Calculated properties

- Fe6InGaB (P-6, No. 174), spins ferromagnetic: r2SCAN net moment 1.70 μB/atom
- Zr2Pt3Pd3 (Pmmm, No. 47): PBEsol density of states within about 0.2 eV of the Fermi level 0.172 states/eV per atom
- CsAgAu2Se2 (C2/m), +1.6% biaxial strain in the (001) plane: DD-RSH-CAM calculated smallest direct gap 3.663 eV
- MnCoHfSi2 (I-4m2): HSE06 density of states within about 0.2 eV of the Fermi level 0.346 states/eV per atom
- VIrCoGe (P4mm): r2SCAN volume 13.1 Å³/atom
- Ba3Al2GeSi (C2/m, No. 12): optPBE-vdW volume 32.0 Å³/atom
- VTi2C2 (P63/mmc, No. 194): LDA density of states within about 0.2 eV of the Fermi level 0.491 states/eV per atom
- hexagonal Gd2O3 (P-3m1), +1.5% biaxial strain in the (10-10) plane, other dimensions held: HSE06+BSE (remark: doubtful) binding energy of the lowest direct exciton 0.777 eV
- Li2HPS4 (P1), -3% uniaxial strain along [100]: HSE06 calculated smallest direct gap 3.763 eV, energy relative to the unstrained cell 1.282 meV/atom, uniaxial stress, positive in tension -0.668 GPa
- XeN2O4F2 (P-1, No. 2): HSE06+D3(BJ) energy of formation -0.27 eV/atom
- In3GaN4 (R-3m), at 2.5 GPa: HSE06 calculated smallest direct gap 1.642 eV
- Cu5Al3 (P3m1, No. 156): EAM (force field) shear modulus (Hill average) 20.16 GPa, Young's modulus (Hill average) 55.78 GPa, elastic constant C11 106.0 GPa, elastic constant C12 75.93 GPa, elastic constant C13 56.65 GPa, elastic constant C33 130.1 GPa